First-principles data

Calculations on NiSO4·H2O (space group C2/c) with optB88-vdW yield a second-order elastic constant C$_{33}$ of 100 GPa, a second-order elastic constant C$_{44}$ of 37.5 GPa and a second-order elastic constant C$_{66}$ of 22.5 GPa. With rev-vdW-DF2, we obtain for hexagonal Be (space group P6$_{3}$/mmc) a second-order elastic constant C$_{33}$ of 382 GPa, a second-order elastic constant C$_{44}$ of 167 GPa and a second-order elastic constant C$_{66}$ of 141 GPa. In the lab, Be (P63/mmc) shows a C33 of 349 GPa (hcp, 298 K), a C44 of 154.9 GPa (hcp, single crystal, 298 K, adiabatic) and a C66 of 135.3 GPa (hexagonal). Calculations on spinel ZnGa2O4 (space group Fd-3m) with revPBE yield a second-order elastic constant C$_{33}$ of 220 GPa, a second-order elastic constant C$_{44}$ of 104 GPa and a second-order elastic constant C$_{66}$ of 104 GPa. Calculations on monazite EuPO$_{4}$ with r²SCAN+D3 yield a second-order elastic constant C$_{33}$ of 204 GPa, a second-order elastic constant C$_{44}$ of 55.5 GPa and a second-order elastic constant C$_{66}$ of 53.3 GPa. With revTPSS, we obtain for cubic Co$_{3}$Al$_{2}$Si$_{3}$O$_{12}$ (space group Ia$\bar{3}$d) a second-order elastic constant C$_{33}$ of 304 GPa, a second-order elastic constant C$_{44}$ of 89.1 GPa and a second-order elastic constant C$_{66}$ of 89.1 GPa. Calculations on cubic AlAs with BEEF-vdW yield a second-order elastic constant C$_{33}$ of 104 GPa, a second-order elastic constant C$_{44}$ of 52.7 GPa and a second-order elastic constant C$_{66}$ of 52.7 GPa. Measurements on it find a C44 of 57.2 GPa (zinc blende, 300 K). With DFT (PBEsol), we obtain for Ti$_{2}$AlC MAX phase a second-order elastic constant C$_{33}$ of 284 GPa, a second-order elastic constant C$_{44}$ of 115 GPa and a second-order elastic constant C$_{66}$ of 127 GPa. With LAK, we obtain for TbPO4 (space group I41/amd) a second-order elastic constant C$_{33}$ of 373 GPa, a second-order elastic constant C$_{44}$ of 71.7 GPa and a second-order elastic constant C$_{66}$ of 17.0 GPa. With vdW-DF2, we obtain for orthorhombic Cr$_{3}$C$_{2}$ a second-order elastic constant C$_{33}$ of 402 GPa, a second-order elastic constant C$_{44}$ of 188 GPa and a second-order elastic constant C$_{66}$ of 193 GPa. Calculations on hcp Gd (space group P6$_{3}$/mmc) with BEEF-vdW yield a second-order elastic constant C$_{33}$ of 64.8 GPa, a second-order elastic constant C$_{44}$ of 19.0 GPa and a second-order elastic constant C$_{66}$ of 21.4 GPa. Measurements on it find a C33 of 71.9 GPa (hcp, single crystal, 298 K) and a C44 of 20.8 GPa (single crystal). With PBE+U, we obtain for rhombohedral PdCrO$_{2}$ (space group R$\bar{3}$m) a second-order elastic constant C$_{33}$ of 481 GPa, a second-order elastic constant C$_{44}$ of 46.5 GPa and a second-order elastic constant C$_{66}$ of 66.9 GPa. With revPBE+D3, we obtain for tetragonal TiBe$_{12}$ a second-order elastic constant C$_{33}$ of 354 GPa, a second-order elastic constant C$_{44}$ of 158 GPa and a second-order elastic constant C$_{66}$ of 144 GPa.